According to r2SCAN, MoIr<sub>3</sub> intermetallic (#194) (under biaxial strain of -0.5% in the (0001) plane) has a strain perpendicular to the (0001) plane of 0.318 %.

According to HSE06, scandium indium aluminum nitride (Sc<sub>2</sub>In<sub>3</sub>AlN<sub>6</sub>) (#156) (under biaxial strain of +1.2% in the (0001) plane) has a strain perpendicular to the (0001) plane of -0.542 %.

According to r2SCAN, gold copper iron oxide (AuCuFe<sub>2</sub>O<sub>4</sub>) (#187) (under biaxial strain of -1.2% in the (0001) plane) has a strain perpendicular to the (0001) plane of 0.626 %.

According to r2SCAN, Hf<sub>4</sub>AuGeC<sub>2</sub> (#187) (under biaxial strain of -1.5% in the (0001) plane) has a strain perpendicular to the (0001) plane of 1.047 %.

At the r2SCAN level, TiNb<sub>2</sub>Ru<sub>4</sub>Al intermetallic (#166) (under biaxial strain of -1% in the (0001) plane) shows a strain perpendicular to the (0001) plane of 0.908 %.

At the r2SCAN level, Ge<sub>3</sub>Sn<sub>8</sub>C (#156) (under biaxial strain of -3% in the (0001) plane) shows a strain perpendicular to the (0001) plane of 1.599 %.

According to r2SCAN, AgZnIn2 (R-3m) (-2.4% biaxial strain in the (0001) plane) has a strain perpendicular to the (0001) plane of 1.910 %.

At the r2SCAN level, magnesium vanadium bromide (MgVBr<sub>6</sub>) (#148) (under biaxial strain of -3% in the (0001) plane) shows a strain perpendicular to the (0001) plane of 1.958 %.

At the r2SCAN level, Ta7Cu6 (R-3m) (+1% biaxial strain in the (0001) plane) shows a strain perpendicular to the (0001) plane of -0.735 %.

At the r2SCAN+rVV10 level, TaWMo2Se8 (P-6m2) (-1.5% biaxial strain in the (0001) plane) shows a strain perpendicular to the (0001) plane of 0.638 %.

According to r2SCAN, Ta2N (P-31m) (-1.5% biaxial strain in the (0001) plane) has a strain perpendicular to the (0001) plane of 1.411 %.

According to r2SCAN+D3(BJ), Zr<sub>2</sub>TiS<sub>2</sub>Se<sub>4</sub> (#156) (under biaxial strain of +1% in the (0001) plane) has a strain perpendicular to the (0001) plane of -0.474 %.

According to r2SCAN+D3(BJ), titanium selenide (TiSe<sub>2</sub>) (#186) (under biaxial strain of -0.8% in the (0001) plane) has a strain perpendicular to the (0001) plane of 0.423 %.

According to r2SCAN, barium copper phosphide (BaCu<sub>4</sub>P<sub>2</sub>) (#166) (under biaxial strain of -2% in the (0001) plane) has a strain perpendicular to the (0001) plane of 1.408 %.

According to HSE06, Al<sub>6</sub>N<sub>5</sub>As (#146) (under biaxial strain of +0.5% in the (0001) plane) has a strain perpendicular to the (0001) plane of -0.275 %.